{"compound": "BaN2Th", "space_group": "P63/mmc, #194", "method": "r2SCAN meta-GGA", "theoretical density [g/cm³]": 8.40, "energy relative to competing phases [meV per atom]": -98, "energy of cohesion [eV atom⁻¹]": 5.81}